Simulation summary

AbbA/CaaC/BccB/CbbC-stacked 4-layer GaS, sites lettered from the bottom, anions in capitals | optB86b-vdW (remark: not checked against measurements) | vertical distance between the adjacent surface atomic planes of layers 1 and 2, counted from the bottom 3.137 angstrom | vertical distance between the adjacent surface atomic planes of layers 2 and 3, counted from the bottom 3.125 angstrom | vertical distance between the adjacent surface atomic planes of layers 3 and 4, counted from the bottom 3.161 angstrom
3-layer stack of α-In2Se3-type In2S3 (fourfold side up) in AcBbA BaCcB CbAaC stacking, sites lettered from the bottom, anions in capitals | optB86b-vdW (remark: not checked against measurements; rough, as the gap is nearly or fully closed) | vertical distance between the adjacent surface atomic planes of layers 1 and 2, counted from the bottom 2.955 angstrom | vertical distance between the adjacent surface atomic planes of layers 2 and 3, counted from the bottom 2.955 angstrom